{"compound": "EuCoPdAl9", "space_group": "P-6m2", "system": "neutral Al vacancy (2-fold site), 24-atom cell", "method": "GGA-PBEsol", "remark": "doubtful: a label or description may not fit the structure that was computed", "average displacement of first-nearest-neighbor atoms away from the defect site [angstrom]": -0.034}
{"compound": "ferroelectric NaNO2", "system": "(0 1 0) surface, 8.2 Å thick layer", "method": "GGA-PBE", "E_surf [J/m^2]": 0.32}
{"compound": "Hf2Ni3Si4", "space_group": "Cmce, #64", "system": "(1 1 0) surface, 4.8 Å thick layer", "method": "GGA-PBEsol", "DOS near EF (about ±0.2 eV) [states/eV per atom]": 0.596}
{"compound": "VNbSe4", "space_group": "P21/c", "system": "(001) surface, 8.6 Å film", "method": "GGA-PBEsol", "E_surf [J/m^2]": 0.68}
{"compound": "TaMo", "space_group": "Cmmm, #65", "method": "GGA-PBEsol", "cell parameter a [angstrom]": 3.199, "b-axis length [angstrom]": 4.607, "c [angstrom]": 4.443}
{"compound": "BaNbS3", "space_group": "P6_3/mmc, #194", "method": "r2SCAN meta-GGA", "formation energy from the elements [eV atom⁻¹]": -1.75}
{"compound": "AlB2-type MoB2", "method": "RPBE", "DOS near EF (about ±0.4 eV) [states/eV per atom]": 0.481}
{"compound": "ordered SnSe0.25S0.75", "space_group": "Pm, #6", "system": "sheet, 1-layer", "method": "rev-vdW-DF2", "remark": "doubtful", "ionization potential (IP) [eV]": 4.47}
{"compound": "rock-salt HfC", "space_group": "Fm-3m", "observed": "bulk modulus = 242 GPa (B1 NaCl, 298 K)", "method": "DFT-LDA", "bulk modulus [GPa]": 268}
{"compound": "MnNiS2", "space_group": "R-3m, #166", "system": "(10-10) surface, 5.8 Å thick layer", "method": "DFT-LDA", "remark": "doubtful", "E_surf [J/m^2]": 0.17}
{"compound": "Hf2ZrSe6", "space_group": "P-31m, #162", "method": "HSE06@PBE", "calculated electronic band gap [eV]": 0.95}
{"compound": "ordered GeS0.25Te0.75", "space_group": "Pm, #6", "method": "rVV10", "formation energy from the elements [eV atom⁻¹]": -0.17}
{"compound": "Na2PtH6", "space_group": "Fm-3m, #225", "method": "HSE06@PBE", "calculated electronic band gap [eV]": 4.48}
{"compound": "TiSi2O6", "space_group": "C222", "system": "Sb substituting for Si, 25% Sb", "method": "DFT-LDA", "remark": "doubtful", "net spin magnetisation per cell [Bohr magnetons]": 0.920}
{"compound": "MnSb", "space_group": "P63/mmc", "system": "(11-20) surface, 4.0 Å film", "method": "GGA-PBE", "electron work function [eV]": 4.44}
{"compound": "rutile TiO2", "space_group": "P4_2/mnm, #136", "system": "(1 0 0) surface, 7.0 Å thick layer", "observed": "TiO2 (rutile, P42/mnm): mean surface energy = 2.2 J/m² (anhydrous surface)", "method": "MACE-MPA-0 (machine-learned potential)", "E_surf [J/m^2]": 0.66}
{"compound": "MgCdSSe", "space_group": "P3m1", "system": "(11-20) surface, 12.5 Å film", "method": "GGA-PBEsol", "calculated Eg (direct) [eV]": 2.102}
{"compound": "FeAsS", "space_group": "P2_1/c, #14", "observed": "band gap = 0.78 eV", "method": "GGA-PBEsol", "calculated electronic band gap [eV]": 0.79}
{"compound": "ordered PtSn0.5Si0.5", "space_group": "Pmn2_1, #31", "system": "(1 0 0) surface, 3.6 Å thick layer", "method": "PET-MAD-S 1.6 (machine-learned potential)", "E_surf [J/m^2]": 0.97}
{"compound": "K2AgAs", "space_group": "Cmcm", "method": "rSCAN", "calculated electronic band gap [eV]": 1.40}
{"compound": "ordered Ge0.75Sn0.25", "space_group": "P-3m1, #164", "system": "(10-10) surface, slab thickness 7.2 Å, H-passivated", "method": "GGA-PBEsol", "nucleus-to-nucleus film thickness excluding hydrogen atoms [angstrom]": 6.034, "shortest distance between non-H atoms [angstrom]": 2.446}
{"compound": "SrPd2Ge2", "space_group": "I4/mmm, #139", "system": "Au_{Pd} center, 1 out of 10", "method": "vdW-DF-cx", "remark": "doubtful: it includes the strain energy of another functional's geometry", "substitutional energy [eV]": 0.54}
{"compound": "ZnTe", "space_group": "F-43m, #216", "system": "neutral Vac_{Te} center, supercell size: 32 atoms, chemical potential limit: Zn-rich", "method": "r2SCAN meta-GGA", "remark": "doubtful: it includes the strain energy of another functional's geometry", "formation energy E_f [eV]": 2.45}
{"compound": "BN", "space_group": "P-6m2, #187", "system": "sheet, number of layers: 5", "method": "r2SCAN+rVV10", "ionization potential (IP) [eV]": 6.02}
{"compound": "hP12-WB2", "space_group": "P6_3/mmc, #194", "system": "neutral Vac_{B} center (site 1 of 3), 48-atom host supercell", "method": "r2SCAN meta-GGA", "DOS near EF (about ±0.4 eV) [states/eV per atom]": 0.285}
{"compound": "RbSn2AsBr2", "space_group": "P-6m2", "method": "r2SCAN+rVV10", "remark": "doubtful: the k-points may have missed a band edge, or a crossing of bands", "calculated width of the largest electronic gap close to EF [eV]": 0.213}
{"compound": "Pb6SeS5", "space_group": "C2/m, #12", "method": "PET-OMat-S (machine-learned potential)", "wavenumber of the lowest-lying optical phonon at the Brillouin zone centre (negative if imaginary) [cm⁻¹]": 24.85}
{"compound": "NbWMo", "space_group": "Fmm2", "system": "(010) surface, 4.5 Å film", "method": "GGA-PBE", "DOS near EF (about ±0.2 eV) [states/eV per atom]": 1.034}
{"compound": "InS", "system": "sheet", "method": "SCAN", "ionization potential (IP) [eV]": 6.69}
{"compound": "3R-MoS2", "system": "sheet, number of layers: 3", "method": "PBE+D3(BJ)", "average nearest-neighbour interatomic distance [angstrom]": 2.401, "thickness between the outermost atoms [angstrom]": 15.16, "mean interlayer distance [angstrom]": 6.014}
{"compound": "PtAgCu2", "space_group": "Pmm2", "method": "r2SCAN meta-GGA", "cell parameter a [angstrom]": 2.766, "b-axis length [angstrom]": 3.719, "c [angstrom]": 5.449}
{"compound": "SrAl4", "space_group": "I4/mmm, #139", "system": "neutral N_{i} center, supercell size: 25 atoms, chemical potential limit: Sr-rich", "method": "MACE-MPA-0 (machine-learned potential)", "formation energy E_f [eV]": -1.14}